Simulation summary

According to DFT-r2SCAN, Ca2Ag3Sn5 (Cmc21) has an electron occupation of the 4d subshell per silver atom of 9.8, an EF-referenced center of mass of the occupied Ag 4d partial DOS of -5.49 eV, an electron occupation of the 5s subshell per tin atom of 1.7, an EF-referenced center of mass of the occupied Sn 5s partial DOS of -7.25 eV, an electron occupation of the 5p subshell per tin atom of 3.0 and an EF-referenced center of mass of the occupied Sn 5p partial DOS of -2.91 eV.